First-principles data

- Ba₃NiO₄ (R3̄c, rhombohedral), +2.4% uniaxial deformation along [112̄0]: HSEsol volume 17.9 Å³ per atom
- RuNi₂Si₃ (P4/mmm, tetragonal): GGA-PBEsol formation energy -0.49 eV per atom
- CdAl₄As₄Te (R3m, rhombohedral): GGA-PBEsol elastic Debye temperature 305.0 K
- ordered Hf₀.₇₅Zr₀.₂₅C (I4/mmm, tetragonal): GGA-PBEsol density of states within about 0.2 eV of the Fermi level 0.141 states/eV per atom